Simulation summary

| Compound | Theory | Result |
|---|---|---|
| AgInO2(01-12) grown on CaO2(001) | r2SCAN+rVV10 | work of separation 1.08 J/m²; shortest distance across 2.29 Å; interface dipole 0.974 eV |
| CoAl(110)–N-terminated ε-Fe2N-type Ta2N(11−21) interface | r2SCAN+rVV10 | work of separation 3.16 J/m²; work of adhesion (at most twice the metal's surface energy) 3.16 J/m²; contact angle 79.5 degrees; spacing 1.37 Å |
| PtGe(011) grown on Ac(111), coincidence cell 2 | r2SCAN+rVV10 | work of separation 2.62 J/m²; shortest distance across 3.06 Å; contact potential 1.78 eV |
| BaF2(111) grown on InAs(111)A, coincidence cell 2 | r2SCAN+rVV10 | work of separation 0.640 J/m²; shortest distance across 2.34 Å; interface dipole -1.09 eV |
| tetragonal BaTiO3(110) grown on MoO3(100) | r2SCAN+rVV10 | work of separation 0.339 J/m²; shortest distance across 2.66 Å; interface dipole -0.378 eV |
| Ta5Ge3(101) grown on Al(111) | r2SCAN+rVV10 | work of separation 2.89 J/m²; shortest distance across 2.57 Å; contact potential -0.203 eV |
| PtCoO2(01-12) grown on TmIn3(111) | r2SCAN+rVV10 | work of separation 2.47 J/m²; shortest distance across 2.17 Å; contact potential 0.798 eV |
| ZnSe(110) grown on RbTmO2(10-11) | r2SCAN+rVV10 | work of separation 0.745 J/m²; shortest distance across 1.88 Å; interface dipole 3.09 eV |